First-principles data

When monoclinic ordered ZnTe0.5S0.5 (space group Cm) is calculated with r2SCAN, the atomic volume is 23.8 Å³ per atom. When hexagonal Al3AuTa2 (space group P63/mmc) (temperature: 300) is calculated with r2SCAN, the four-phonon contribution to the total scattering rate of heat-carrying phonons at room temperature (BTE, r2SCAN) is 6.0 % and the phonon mean free path at which the normalized cumulative κL reaches 0.5 (BTE with r2SCAN, T = 300 K) is 77.9 nm.